Simulation summary

Formula & Space group & Case & Functional & Remark & Result \\
\hline
MnFe & - & (101) film, about 8 Å thick ({111} on the underlying cubic axes), with Pd for the outermost Mn & DFT-PBE & doubtful & spin polarization near E$_{F}$ -19.81 %; largest atomic spin magnetic moment 2.280 Bohr magnetons \\
PtNiAl3 & P3m1 & - & WC & doubtful: it includes the strain energy of another functional's geometry & E$_{f}$ -0.8 eV atom⁻¹ \\
ZrMo2O8 & P-3m1 & sheet, 3 layers & vdW-DF-cx & - & ionisation energy 8.9 eV \\
Ga$_{2}$CO & #156 & (11$\bar{2}$0) surface, 5.0 Å film & DFT-PBE & doubtful & DOS within ~0.2 eV of E$_{F}$ 0.176 states/eV per atom \\
spinel Sn3N4 & Fd-3m & neutral Sn vacancy (6-fold site), 28-atom cell & PBE+D3 & - & net magnetic moment of the simulation cell (spin only) 4 Bohr magnetons; largest atomic spin magnetic moment 0.215 Bohr magnetons \\
CoPd & Pmmm & (110) surface, 8.5 Å film & DFT-PBEsol & - & avg. NN distance r$_{NN}$ 2.463 angstrom; vertical distance between the film's topmost and bottommost nuclei 6.567 angstrom; shortest interatomic distance d$_{min}$ 2.323 angstrom \\
In$_{4}$Sb$_{3}$P & #215 & - & PBE+D3 & - & mixing energy relative to InP and InSb in the F$\bar{4}$3m structure 32.60 meV/atom \\
InAl3O6 & R3 & - & DFT-PBE & - & unit cell dimension a 5.006 angstrom; c-axis length 13.46 angstrom \\
Ti$_{2}$GeSiO$_{8}$ & #5 & - & r²SCAN+D3(BJ)-ATM & - & average ε$_{∞}$ 2.566; directionally averaged long-wavelength refractive index 1.602 \\
MoTiS$_{4}$ & #187 & As$_{S}$ defect (next to 3 Mo), 1 in 16 & TPSS & - & DOS within ~0.4 eV of E$_{F}$ 0.408 states/eV per atom \\
TiTaC2 & P4/mmm & (110) surface, 8.8 Å film & DFT-r2SCAN & - & workfunction 3.8 eV \\
pyrite-type PtSb2 & Pa-3 & Sn substituting for Sb, 1 in 16 & DFT-r2SCAN & - & DOS within ~0.4 eV of E$_{F}$ 0.228 states/eV per atom \\
MoWTe$_{4}$ & #8 & 2D sheet, 2 layers & rVV10 & - & cleaving energy 0.5 J/m² \\
Mo$_{3}$WSe$_{8}$ & #25 & - & rev-vdW-DF2 & - & average volume per atom 21 Å³/atom \\
MoNb$_{3}$CN$_{2}$ & #107 & (100) surface, 8.7 Å film & DFT-r2SCAN & - & workfunction 3.3 eV \\
rutile GeO2 & P42/mnm & (100) surface, 8.9 Å film & DFT-HSE06 & - & E$_{vac}$ − E$_{CBM}$ 6.1 eV \\